Calculated properties

HSE06+D3 gives InGaSSe (R3m, #160) ((0001) in-plane biaxial strain of -1.6%) a calculated minimum direct energy gap of 1.935 eV, a total energy per atom referenced to zero strain of 4.937 meV atom⁻¹ and a mean in-plane stress σ_∥ (positive = tensile) of -1.853 GPa.